First-principles data

zinc blende Zn0.67Mg0.33O with La on 4.17% of the cation sites and compensating vacancies on 2.08% of the cation sites, stress-free, one quasi-random Zn29Mg16La2O48 cell by HSE06 on r²SCAN+rVV10 geometries (remark: not checked against measurements) => ΔE relative to wurtzite 44.7 meV per formula unit
amorphous In-Zn oxide (In:Zn = 1:1), O atom (bonded to 3 In; to 3 In and 1 Zn without the defect; 2.98 Å from the defect) at an O vacancy with one H 2.2 Å away (charge -1; as H on metal; the missing O was bonded to 2 In and 1 Zn; the metals nearest to the vacant site are In at 1.6 Å, In at 1.8 Å, Zn at 2.3 Å, In at 3.2 Å and In at 3.3 Å) by HSE06 on r²SCAN geometries (remark: such values missed their lab check; a learned potential made the glass; the structure isn't a minimum in HSE06; it may ionize in a larger cell; metals trap two of the electrons, and in HSE06 such forms are almost never as stable as charge +1) => C_Q(¹⁷O) 4.89 MHz
interstitial oxygen close to the interface of o-Hf₀.₅Zr₀.₅O₂(100) with amorphous SiO₂, 0.8 Å into amorphous SiO₂ from interface 2, bonded to 1 O + 1 Si at charge +2 and to 1 Hf + 2 Si at charge -2 by hybrid DFT (HSE06) (remark: one site in one model; not converged with the cell's size; this method missed its lab check) => spacing of the (q/q−1) and (q+1/q) charge transition levels, U_eff = ε(q/q−1) − ε(q+1/q), at q = -1 -1.13 eV
amorphous gallium zinc oxide with an atomic Ga:Zn ratio of 5:1, O atom (bonded to 2 Ga and 1 Zn; 2.76 Å from the defect) at interstitial H (charge -1; as H on metal; nearest metals Zn at 1.6 Å, Ga at 1.8 Å, Ga at 2.7 Å, Ga at 2.8 Å and Ga at 2.8 Å) by HSE06 on r²SCAN geometries (remark: such values missed their lab check; a learned potential made the glass; usually not the lowest form at this charge) => C_Q(¹⁷O) 4.34 MHz
solid Au2(C10H17N2)2 (C10H17N2 has SMILES CC1(C)CC2CC(C)(C)[N-]C2=N1), molecular crystal, orthorhombic, Pbca, Z = 4 by r²SCAN-D4//rev-vdW-DF2 (remark: the same calculation in rev-vdW-DF2 missed its lab check on differences between like compounds; melting and decomposition are ignored; this method overstates metal-organics' vapor pressures, on average over tenfold) => log₁₀[p_vap(25 °C)/Pa] -8.9, log₁₀[p_vap(250 °C)/Pa] 2.1, log₁₀[p_vap(300 °C)/Pa] 3.4, log₁₀[p_vap(350 °C)/Pa] 4.4, solid–vapour equilibrium temperature at 1 Torr 524 K
Cu(100) with adsorbed XeF₂ and no other surface species or termination layer, coverage 0.99 per nm², reacted: split into Xe (on Cu) and 2 × F (on Cu), 2 Xe-F bonds opened by r²SCAN+rVV10 (remark: this method missed its lab check) => adsorption energy of the reacted state relative to the gas-phase molecule (negative if exothermic) -5.55 eV
CH₃O adsorbed on Mo(321) with a precoverage of 3.0 (CH₃)₃CN nm⁻², cell cross-section 1.67 nm^2 by rev-vdW-DF2 (remark: this method missed its lab check on clean surfaces; the layer has a lower arrangement that the search missed; the search may have missed a lower arrangement of the layer; the clean surface's cell may differ in width) => adsorption energy relative to that on the clean surface (positive = destabilized) 0.19 eV
oxygen-vacancy–hydrogen complex near the interface of an amorphous ZrO₂ film on amorphous Al₂O₃, at a depth of 1.9 Å in amorphous Al₂O₃ from interface 1 by TASK (remark: one site in one model; a metastable level in HSE06; the passivant doesn't stay bonded at the defect; the same calculation in HSE06 missed its lab check) => E_t − E_v (+2/+1), a-ZrO₂ 0.79 eV
monoclinic hafnium oxide (space group #14), Mg substitutional on Hf neighboring a Ti substitutional on Hf, net magnetization 0 μB (q = -2), 1 μB (q = -3) by hybrid DFT (HSE06) (remark: the pair isn't bound at some charges) => ΔQ (-2/-3) 1.61 amu^½ Å, maximum atomic displacement between charge states -2 and -3 0.12 angstrom
GaAs (F-43m) with F on 3.12% of the As sites (6.9×10²⁰ cm⁻³), ordered neutral dopants, lattice constants fixed at pristine r2SCAN values, dopant site symmetry mm2, SOC neglected by HSE06 on r²SCAN geometries (remark: not checked against measurements) => doping-induced valence band edge shift (aligned at the host cores) -0.088 eV, Bloch character retained by the valence band edge 87 %, atom-projected weight of F at the valence band edge E_V 0.3 %, shift of the conduction band minimum on doping, referenced to the host atomic cores 0.108 eV, remaining spectral weight at the bottom of the conduction band 80 %, F contribution to the conduction band minimum 0.1 %
H/Si(110) surface, H-covered everywhere but the reaction site, reaction SiH3CH3(g) → SiH2CH3* + H* (dissociative adsorption) at two top atoms that face each other across a trough (bare Si and bare Si), periodic surface cell, 1.25 nm² by rev-vdW-DF2//r²SCAN+rVV10 (remark: not checked against measurements) => adsorption energy before reaction (negative if bound) -0.41 eV, ΔE_rxn from the separated reactants to the product -2.39 eV
reaction Al(Me-amd)(CH3)* → Al(Me-amd)* + CH3* on Al-terminated Ni2Al3(10-11), Me-amd: N,N'-dimethylacetamidinate by harmonic transition-state theory on r²SCAN+rVV10//rev-vdW-DF2 (remark: the same calculation in rev-vdW-DF2 missed its lab check on barriers; the saddle has no imaginary mode on a rigid slab) => log10(k_f/s⁻¹) at 200 °C -3.7, log10(k_f/s⁻¹) at 300 °C -1.0, log10(k_f/s⁻¹) at 400 °C 1.0, log10 of the backward rate constant in site⁻¹ s⁻¹ at 300 °C and unit coverages 1.3
zincblende gallium phosphide (space group #216), Mn substitutional on Ga, net magnetization 4 μB (q = 0), 5 μB (q = -1) by HISS => ΔQ (0/-1) 1.31 amu^½ Å, maximum atomic displacement between charge states 0 and -1 0.06 angstrom
rocksalt magnesium oxide, Pt substitutional on Mg, charge +1, spin 1/2, about D4h symmetry, nucleus: Mg with 6 O at 2.07 to 2.15 Å, 3.01 Å from the atom with the most spin, mean of 8 alike by hybrid DFT (HSE06) => ²⁵Mg NQCC 2.28 MHz, η 0.47, Voronoi spin population of the atom -0.002 electrons
product complex for the gas-phase silylation reaction NbBr₅ + Si₂Cl₆ → Nb(SiCl₃)Br₄ + SiBrCl₃, spin-zero state by PW6B95-D3(BJ)//ωB97X-D3(BJ) (remark: not checked against measurements) => relative enthalpy ΔH at 298 K (isolated reactants taken as zero) -20.6 kJ/mol
Ta at the Σ = 9 (114)[1-10] symmetric tilt grain boundary in fcc Ir, replacing Ir, 0.8 solute atoms per nm² by LAK + Landauer transport (remark: the same calculation in r2SCAN missed its lab check on pure metals' clean boundaries; a lower structure may exist; may not be converged) => excess specific resistance relative to the clean boundary 0.038 fΩ m², Sharvin-corrected specific resistance 0.608 fΩ m², electron reflection coefficient R (mean) 55.0 %, Landauer conductance per unit area 0.9052 ×10¹⁵ S/m²
2H-molybdenum disulfide, Cu substitutional on Mo by DD-RSH-CAM (remark: less sure for a partly filled d or f shell; this method missed its lab check) => (0/1-) defect level above the top of the valence band 0.34 eV, (0/1-) defect level below the bottom of the conduction band 1.03 eV, (1-/2-) defect level above the top of the valence band 1.00 eV, (1-/2-) defect level below the bottom of the conduction band 0.37 eV
bare amorphous Al2O3, C atom (in CH3; bonded to 3 H, and to Al of the surface) of reacted InMe3 (split into C2H6In (on O) and CH3 (on Al)), coverage 0.90 per nm² by HSE06 ΔSCF on r²SCAN+rVV10 geometries (remark: not checked against measurements; one small patch, and a learned potential made the glass; other products may be lower) => shift in carbon 1s binding energy from that of carbon bonded to 3 H and In in trimethylindium vapour -0.31 eV
bare (110) surface of rutile SnO₂, band of the symmetric Mo-O stretch of O bonded to Mo and two Sn (one mode per cell) at the reacting site after the step MoO2Cl2 → MoO2Cl* + Cl*, supercell cross-section 1.3 nm² by r²SCAN+rVV10 (remark: not checked against measurements; the product may have lower forms) => surface-normal component of the infrared intensity per cell 52 km/mol
gaseous EtC≡CEt, name: 3-hexyne by binary-encounter-Bethe (BEB) theory on G0W0 levels//ωB97X-D3(BJ) (remark: not checked against measurements) => total electron impact ionisation cross-section at 70 eV 16.1 Å², total electron impact ionisation cross-section at 100 eV 15.6 Å², total electron impact ionisation cross-section at 200 eV 12.2 Å², total electron impact ionisation cross-section at 500 eV 7.10 Å², total electron impact ionisation cross-section at 1000 eV 4.28 Å²
CuI + SiCl₄ → CuCl + SiCl₃I (gas-phase ligand exchange) by CCSD(T)//ωB97X-D3(BJ) (remark: not checked against measurements) => Δ_rH(298 K) 60.7 kJ/mol
pristine β-Si₃N₄(0001), O atom (bonded to H and O; donating an H bond to N) of intact adsorbed H2O2, adsorption density 0.67 nm⁻² by r²SCAN on r²SCAN+rVV10 geometries (remark: the surface is metastable, as it has a lower form; at best metastable, as a reacted form is lower; less sure, as electrons probably drifted into a level that the hole pulls down) => Bader charge of O with the core hole (hole charge included) -0.39 e, adsorbate Bader electron gain in the core-hole state (overstates charge transfer) 0.68
In₂O₃:Si (Ia-3, [Si] = 4.8×10²⁰ cm⁻³, 1.56% of In sites), periodic supercell, dopant charge state q = 0, site next to 6 O, undoped r2SCAN cell parameters, site point group -3, SOC not included by TASK on r²SCAN geometries (remark: not checked against measurements; another form is close in energy, and other methods may prefer it) => Fermi energy measured from the bottom of the conduction band 0.759 eV
Re-substituted ZnO (P63mc, Zn-site dopant fraction 2.78%, dopant concentration 1.2×10²¹ cm⁻³), neutral-dopant supercell, cell held at the pristine r2SCAN lattice, point symmetry 1 at the site, spin-orbit coupling omitted by TASK on r²SCAN geometries (remark: not checked against measurements; another form is close in energy, and other methods may prefer it) => average minority-spin Re d-level energy in the conduction band above the valence-band edge 4.25 eV, bottom of the minority-spin rhenium d level in the conduction band above the valence band edge 3.51 eV, upper edge of the minority-spin rhenium d level in the conduction band above the valence-band maximum 5.40 eV, filling fraction of the minority-spin Re d level resonant with the conduction band 0.0 %, Re character of the minority-spin Re d resonance in the conduction band 59 %
HfF₄ surface with (-111) orientation, reaction Hf(Me2amd)3* + F* → Hf vacancy + HfF(Me2amd)3(g) (Me2amd = N,N'-dimethylacetamidinate) at a top Hf atom (originally bonded to 6 F), 1.78 nm^2 surface supercell by r²SCAN+rVV10 (remark: not checked against measurements; a state may be metastable) => ΔE_des of the etch product 3.54 eV
dried amorphous SiO2, with strained, exposed Si and 1.4 free OH per nm², reaction O-H* + Si2Cl6 → O-Si(SiCl3)Cl2* + HCl (first ligand exchange; SiCl3 = trichlorosilyl), slab area 1.45 nm² per cell by HSE06-D3(BJ)//r²SCAN+rVV10 (remark: r2SCAN+rVV10 missed its lab check on barriers; may bind too strongly, as part of the slab is held; one patch of a glass that a learned potential made) => ΔE‡ relative to the adsorbed reactants 0.98 eV
reaction Ru(acac)2(CO)2* + O* → Ru(acac)(CO)2* + CH3C(O)2CHC(CH3)O* on Ru(0001) precovered with 5.0 O per nm², 1.59 nm² cell, acac: acetylacetonate by rev-vdW-DF2 (remark: this method missed its lab check on clean surfaces' barriers; a lower path, on which other bonds change too, may exist; only an estimate, as no saddle converged) => E_a relative to separately adsorbed reactants 1.26 eV
amorphous 1:3:6 indium-gallium-zinc oxide, Ga atom (bonded to 4 O; 3.54 Å from the defect) at an O vacancy holding one H (charge -1; as H on metal; the missing O was bonded to 4 Zn; nearest metals Zn at 1.6 Å, Zn at 1.8 Å, Zn at 1.8 Å, Zn at 2.3 Å and Zn at 3.1 Å) by DFT (r2SCAN) (remark: not checked against measurements; a learned potential made the glass; metals trap two of the electrons, and in HSE06 such forms are almost never as stable as charge +1; without the cell's charged background, about 0.2 eV higher per unit of positive charge; with the core hole its sign may differ) => initial-state Ga 1s core-level shift (CLS) from the mean Ga binding energy in the defect-free film 0.07 eV, defect-induced initial-state shift in the Ga 1s binding energy of the same atom -0.05 eV
SiO₂ film on the Si(001) substrate, O atom (bonded to 2 Si at 1.59 to 1.65 Å with an angle of 168°; 3.1 Å from the defect's centre; 1.0 Å into the Si from the interface) at a Si dangling bond (backed by three Si, a model of the Pb1 centre) with added O (charge +1; 0.8 Å into the Si from the interface) in a stack by PBEsol ΔSCF on HSE06 geometries (remark: atoms' shifts narrowly missed their lab check; one small model of the interface; the defect has rebonded away from its first site; a final state kept from drawing electrons into an empty level) => ΔE_B(O 1s) relative to the same atom in the defect-free system 0.54 eV, O 1s initial-state shift referenced to the same atom without the defect 0.63 eV, ΔE_B^final(O 1s), screening term only, vs. the same atom without the defect -0.09 eV
Co replacing Si at the coincidence-site interface joining the (001) face of B20 CoSi to the (0001) face of Ti, one antisite per 1.15 nm² of interface, 6:15 surface-cell match, rotation angle 0°, Ti under 3.4% and -0.5% in-plane strain by DFT (r2SCAN) (remark: not checked against measurements; an idealized interface, with no sites tried inside the Ti; the partner has distorted; r2SCAN probably overstates its magnetism; a lower structure may exist; the host has moments that may be an artifact; the interface was relaxed in a higher electronic state; the conductor would break within itself first) => free-surface segregation energy from a substitutional site in bulk CoSi (negative if bound) (antisite atom on the Ti fracture surface) 0.42 eV
free-standing HfO₂ slab (parent phase: polar orthorhombic Pca21, orientation: (001), cation layers: 6), polar c axis, 1×2 cell, 2 OH⁻ on the P+ face and 2 H⁺ on the P− face, 2 Lu_Hf + 1 V_O per 52 Å² cell, Lu in the outermost cation layer of the P− face by one-shot HSE06 on r²SCAN+rVV10 orbitals and geometries (remark: the same calculation in r2SCAN+rVV10 missed its lab check; includes a rearrangement of a face with the dopants in the middle) => Lu segregation energy relative to the film centre, negative when favourable -0.112 eV per Lu
a shorted capacitor of polar (Pca21) Hf0.5Zr0.5O2 (001) between O-ended IrO2(100) electrodes, 8 cation planes thick, ordered alloy, rutile IrO2 strained to fit the film, abrupt single-domain model, polarization counted from cubic fluorite, with 1/2 O added and 1/2 H added for each outermost cation at its top interface, polarized away from the top interface by r²SCAN+rVV10 (remark: the same calculation in HSE06 missed its lab check) => electron Schottky barrier height with polarization pointing away from the interface 3.83 eV, electron Schottky barrier height with polarization pointing toward the interface 1.65 eV, E_F − E_V at the interface that the polarisation points away from 0.79 eV, depth of the valence-band maximum below the electrode Fermi level (P toward the interface) 2.97 eV